Simulation summary

compound & symmetry & case & functional & result & lab value \\
\hline
Ga1 O3 P1 Se1 & P1 & - & r2SCAN & E_form -1.76 eV atom⁻¹ & - \\
Ir2TaIn & P4/mmm & 193Ir Mössbauer spectrum & r2SCAN & Ir Mössbauer shift δ (w.r.t. Ir metal) 0.22 mm/s & - \\
Au1 Ca3 Zn2 & P4/mmm & - & r2SCAN & Im ε_inter at ħω = 3 eV 6.5; Im ε_inter at ħω = 5 eV 4.9 & - \\
Cd1 Na2 P2 Rb2 & R3̄m & - & r2SCAN+rVV10 & in-plane electron effective mass m*_ab 0.28 mₑ; effective mass of electrons along the crystallographic c axis 0.29 mₑ & - \\
Ni2 P2 Sr1 & I4/mmm & - & HSE06 & calculated band-gap energy 0.00 eV & Ni2 P2 Sr1 (phase not stated): band gap = 0 eV (a metal, no gap) \\
La3EuZr4O14 & R-3m & - & r2SCAN & hull distance 1 meV/atom; E_coh per atom 7.20 eV atom⁻¹; density 6.16 g cm⁻³ & - \\
Be2 Cs1 F8 Ga1 & R3̄m & - & r2SCAN+SOC & spin splitting of the valence band 0.00 meV; valence-band spin-splitting coefficient α 0.00 eV Å; conduction-band spin splitting Δ_c 0.00 meV; conduction-band spin-splitting constant α 0.00 eV Å & - \\
Br4 Cd1 Rb2 & P2₁/m & - & r2SCAN+rVV10 & conduction-band effective mass along b 0.42 mₑ; effective mass of electrons at an angle of 5° to the crystallographic c axis 0.43 mₑ; m_e* (5° from a*) 0.48 mₑ & - \\
ScNi4Sb & F-43m & - & r2SCAN & Im ε_inter at ħω = 3 eV 17; Im ε_inter at ħω = 5 eV 8.2 & - \\
Ba2 Bi1 Ga11 O20 & Cm & - & r2SCAN shifted to the HSE06 gap+SOC & direct optical absorption onset E_onset at 1 μm⁻¹ 4.71 eV; calculated energy difference ΔE (absorption onset minus band gap) 0.02 eV; direct optical absorption onset E_onset at 10 μm⁻¹ 5.00 eV; direct optical absorption coefficient α at λ = 589 nm 0.00 per μm; ideal solar cell efficiency η (thickness L = 0.5 μm, direct absorption) 0.0 % & - \\
C₆H₁₅BaO₁₃P₃ & P1̄ & - & r2SCAN+rVV10 & electron band mass 4.90 mₑ & - \\
Ag1 Ba3 O9 Ru2 & P3̄m1 & - & r2SCAN & average Bader charge of Ag 0.90 e; average Bader charge of Ba 1.61 e; average Bader charge of Ru 2.09 e; average Bader charge of O -1.10 e & - \\
Co2N & Pnnm & - & r2SCAN & reflectance at 450 nm 56 %; reflectance at 550 nm 60 %; reflectance at 633 nm 62 %; reflectance at 650 nm 62 % & - \\
As1 Ba1 Ca1 H1 & P6₃mc & - & r2SCAN+rVV10 & zz component of the H electric-field-gradient tensor in its principal axis system 0.11 ×10²¹ V/m²; EFG asymmetry parameter η at the H site 0.00; H quadrupolar coupling constant C_Q (absolute value) 0.0076 MHz; max. NQR freq. (H) 0.0057 MHz & - \\
RbPuH2Cl8 & P-1 & - & HSE06 & calculated direct band gap 2.21 eV & - \\
HfZr9In2 & P4/mmm & - & r2SCAN & shortest Zr–Zr distance 3.13 angstrom; d_NN(Hf–Zr) 3.17 angstrom; d_NN(Zr–In) 3.17 angstrom & - \\
C26H38Cl2N2O4Ru2 & P-1 & - & r2SCAN+rVV10 & E_form -0.22 eV atom⁻¹ & - \\
CaIrN & P42/mmc & - & r2SCAN & volume-specific absorption cross-section σ_abs/V of a small sphere in H₂O (400–700 nm) 24 μm²/μm³; volume-specific absorption cross-section σ_abs/V of a small sphere in H₂O (700–1350 nm) 5.8 μm²/μm³ & - \\
Al1 Au1 Ca1 & P4/nmm & - & r2SCAN & E_form -0.71 eV atom⁻¹ & - \\
AlB2-type USi₂ & - & - & r2SCAN & L* 79; CIELAB a* 0.00; CIELAB b* (+ yellow, − blue) 4; C* 4 & - \\
half-Heusler MnAuSn & - & - & r2SCAN & Im ε_inter at ħω = 0.5 eV 14; Im ε_inter at ħω = 0.75 eV 24; Im ε_inter at ħω = 1 eV 19; Im ε_inter at ħω = 1.25 eV 8.6; Im ε_inter at ħω = 1.5 eV 5.7; Im ε_inter at ħω = 2 eV 9.3 & - \\
Au1 Se2 & Pma2 & - & r2SCAN & average Bader charge of Au 0.11 e; average Bader charge of Se -0.06 e & - \\
Al1 Pd1 Ti4 & P4/mmm & - & r2SCAN & ε′(633 nm) -5.7; imaginary part of the dielectric function at 633 nm 27 & - \\
Cr2 Ru3 V3 & Immm & 99Ru Mössbauer spectrum & r2SCAN & average isomer shift relative to Ru metal 0.08 mm/s & - \\
Ac2 At2 Sn1 & R3̄m & - & r2SCAN+rVV10 shifted to the HSE06 gap & refractive index at 589 nm (E ⊥ c) 2.77; refractive index for 589 nm light polarised parallel to the c-axis 3.31 & - \\
Zr3O3N2 & Cmc21 & - & r2SCAN & mean Zr Bader volume 11.0 Å^3; mean O Bader volume 15.3 Å^3; mean N Bader volume 17.9 Å^3 & - \\
Ag3 Cl7 Tc1 & Cm & - & r2SCAN+rVV10 & E(VB) − E(VB−1) in the spin channel of the valence-band maximum 0.10 eV & - \\
CaYCu2Ge2 & P-3m1 & - & r2SCAN & E_form -0.64 eV atom⁻¹ & - \\
Zr6Bi2P & P-62m & - & r2SCAN & volume-specific absorption cross-section σ_abs/V of a small sphere in H₂O (400–700 nm) 15 μm²/μm³; volume-specific absorption cross-section σ_abs/V of a small sphere in H₂O (700–1350 nm) 3.8 μm²/μm³ & - \\
C₂₄H₃₂N₂NiO₁₀ & P1̄ & - & r2SCAN+rVV10 & hull distance 125 meV/atom; E_coh per atom 4.80 eV atom⁻¹; density 1.57 g cm⁻³ & - \\
Cu2 Ni1 Sc3 & Cmmm & - & r2SCAN & E_form -0.33 eV atom⁻¹ & - \\
Rb3CeF8 & I4/mmm & - & r2SCAN & volume per atom 19.9 A^3/atom & - \\